First-principles data

At the DFT (PBEsol) level, a neutral Au vacancy defect (Vac(Au)) in In₄AgAu [P4/mmm] (24-atom simulation cell) shows a density of states N(E) averaged over approximately EF ± 0.4 eV of 0.377 states/eV per atom.

According to PET-OMat-S (machine-learned potential), the CuMn₂As₂O₈ (001) surface [P1̄] (d_slab = 6.2 Å) has a surface energy γ of 0.31 J/m2.

According to r2SCAN meta-GGA, Be on the Mg site (Be(Mg)) in magnesium germanium arsenide (MgGeAs₂) [I4̄2d] (substituted fraction x = 1/10) has a substitution energy E_sub of 0.96 eV.

According to HISS+SOC, the neutral Si self-interstitial (Siᵢ) in AuYLaSi₃ [Fmmm] (24-atom simulation cell) has a density of states N(E) averaged over approximately EF ± 0.4 eV of 0.228 states/eV per atom.

According to HSE06 hybrid DFT, Ta on the Sc site (Ta(Sc)) in AgScY₂ [P4/mmm] (substituted fraction x = 1/8) has a substitution energy E_sub of 0.65 eV.

According to HSE06 hybrid DFT, a neutral Ga-on-Zr antisite (Ga(Zr)) (site 2 of 2) in GaCuZr [P6̄m2] (36-atom simulation cell) has a density of states N(E) averaged over approximately EF ± 0.4 eV of 0.328 states/eV per atom.

According to r2SCAN meta-GGA, In on the Ga site (In(Ga)) (site 1 of 4) in AlGa₂NP₂ [Cm] (substituted fraction x = 1/12) has a cell parameter a of 12.36 Å, a b-axis length of 3.643 Å, a unit-cell parameter c of 10.31 Å, an average bond length at the dopant site (4 nearest neighbors) of 2.461 Å and a volumetric strain based on volume per atom of 1.496 %.

According to MS-B86bl, Ag₂CoSc₃ [Cmmm] has a density of states N(E) averaged over approximately EF ± 0.4 eV of 0.721 states/eV per atom.

According to DFT (PBEsol), Al₂Sr₃As₄ [C2/c] has a heat of formation of -0.96 eV atom⁻¹.

At the vdW-DF3-opt1 level, PbAgCs₂Br₃Cl₃ [Fmm2] shows a heat of formation of -1.45 eV atom⁻¹.

According to HSE06 hybrid DFT, chalcopyrite zinc silicon phosphide has a calculated largest eigenvalue gap in the neighborhood of the Fermi level of 1.998 eV and a calculated occupied-unoccupied gap of 1.998 eV. Experiment gives ZnSiP2 (I-42d) a band gap of 2.07 eV (chalcopyrite, pseudodirect).

At the vdW-DF3-opt1 level, the HgCd₂S₂Te (100) surface [I4̄m2] (d_slab = 6.5 Å) shows an ionization potential of 5.38 eV.

At the SevenNet-l3i5 (machine-learned potential) level, P on the Se site (P(Se)) (site 4 of 4) in yttrium fluoroselenide (YSeF) [P2₁/m] (substituted fraction x = 1/16) shows a substitution energy E_sub of 2.31 eV.

At the HSE06 hybrid DFT level, a neutral Nb vacancy defect (Va(Nb)) in VNb₂Ta₂N₅ [P6̄m2] (40-atom simulation cell) shows a density of states N(E) averaged over approximately EF ± 0.4 eV of 0.138 states/eV per atom.

At the r2SCAN meta-GGA level, the HfScN₂ (112̄0) surface [R3̄m] (d_slab = 9.5 Å) shows a work function Φ of 2.82 eV.

At the r2SCAN+rVV10 level, Pb on the Hg site (Pb(Hg)) in hexagonal mercury(II) oxide (substituted fraction x = 1/12) shows a cell parameter a of 3.572 Å, a unit-cell parameter c of 8.766 Å, an average bond length at the dopant site (2 nearest neighbors) of 2.444 Å and a volumetric strain based on volume per atom of 0.441 %.